Calculated properties

Task: estimate the r2SCAN+rVV10 result for Zn at the Fe position (Zn_Fe) in Fe1 Mn1 Si2 (space group P4/mmm) (substituted fraction x = 1/8).
Answer: DOS near E_F (about ±0.4 eV) 0.603 states/eV per atom

Task: estimate the DFT-HSE06 result for the (100) surface of TaCo4Ga3 (space group I4/mmm) (4.1 Å film).
Answer: magnetic moment 0.73 μB/atom

Task: estimate the DFT-r2SCAN result for Al3 As3 In1 Sb1 (space group P3m1).
Answer: electron band mass 0.12 m_0

Task: estimate the PET-OMat-S (machine-learned potential) result for a neutral Ca vacancy (next to 1 Ca, 3 La and 12 Zn) in Ca3LaZn8 (space group P3) (36-atom cell, from the pure elements).
Answer: defect formation energy 0.83 eV

Task: estimate the BEEF-vdW result for Ti2Pt2NiCuAl2 (space group P-4m2).
Answer: DOS near E_F (about ±0.4 eV) 0.624 states/eV per atom

Q: What does DFT (LDA) give for AlInSb2 (space group Amm2) (remark: doubtful: the cells may differ in a second way, such as a distortion that only some of them made, so their differences needn't come from the stated change)?
A: The DOS near E_F (about ±0.4 eV) is 0.396 states/eV per atom.

Task: estimate the HSEsol result for the In2 Mg5 Sr1(010) surface (space group Immm) (t_film = 4.3 Å) (remark: doubtful: it includes the strain energy of another functional's geometry).
Answer: specific surface energy 0.69 J/m2

Task: estimate the DFT-r2SCAN result for the Mo1 V8(100) surface (space group I4/mmm) (t_film = 4.5 Å).
Answer: work function φ 3.77 eV

Q: What does r2SCAN+SOC give for the (110) surface of Pd2InAl (space group P4/mmm) (8.6 Å film)?
A: The DOS near E_F (about ±0.2 eV) is 0.346 states/eV per atom.

Task: estimate the rev-vdW-DF2 result for Mo1 Se7 Te1 Ti2 Zr1 (space group Pm).
Answer: DOS near E_F (about ±0.4 eV) 0.521 states/eV per atom

Q: What does r2SCAN+rVV10 give for a sheet of Ca2MnI6?
A: The largest on-site spin moment is 4.656 Bohr magnetons.

Task: estimate the DFT-r2SCAN result for Au2 Cu1 Sc3 (space group P-3m1).
Answer: formation energy from the elements -0.68 eV per atom